formula & space group & case & functional & μp at 600 K from AMSET [cm2/V·s] & AMSET-calculated p-type mobility at 600 K along the axis with the second-highest mobility [cm2/V·s] & polar optical phonon (POP) fraction of intrinsic hole scattering at 600 K [%] & hole POP scattering rate at 600 K (undoped crystal) [per ps] & μp from AMSET at 600 K and 10¹⁹ holes/cm³ [cm2/V·s] & σ (p = 10¹⁹ cm⁻³, 600 K, AMSET) [S/cm] \\
\hline
monoclinic In2Se3 & Cc, #9 & temperature: 600, bands: hse06, carriers: holes, doping: 19 & AMSET without the carriers' screening of phonons (r²SCAN's bands fitted to HSE06's, with spin-orbit coupling) & 6 & 3 & 90 & 270.4 & 6 & 9 \\